Calculated properties

ωB97M-V/SMD//B3LYP-D4 run on aqueous-phase oxidation of Ge(SiH3)(OH)F-SiH3 (a cluster representing SiGe) at the Ge-Si bond by the HO2⁻ ion, 3 further explicit waters, etchant at 1 mol/L, multistep oxidation (remark: this method missed its lab check) finished: Eel(reactant complex) − Eel(separated reactants) = -50.1 kJ mol⁻¹, electronic energy of the first intermediate relative to the separated reactants (with the bond whole) = -83.7 kJ/mol, electronic energy of the second intermediate relative to the separated reactants (with the bond broken and nothing in its place) = -96.5 kJ/mol, electronic energy of the third transition state relative to the separated reactants (Ge-O forms, O-O breaks and H transfer) = -54.4 kJ/mol, Eel(product complex) − Eel(separated reactants) = -555.1 kJ mol⁻¹